the reactant complex of the gas-phase ligand exchange SiH3F + BH3 → SiH4 + BH2F, singlet / ωB97M-V//ωB97X-D3(BJ) (remark: not checked against measurements) / enthalpy at 298 K relative to the separated reactants: -61.9 kJ/mol
product adduct in the gas-phase ligand-exchange reaction of NbHF4 with SiH4 to give NbH2F3 and SiH3F, multiplicity: singlet / PW6B95-D3(BJ)//ωB97X-D3(BJ) (remark: not checked against measurements) / enthalpy at 298 K relative to the separated reactants: 16.7 kJ/mol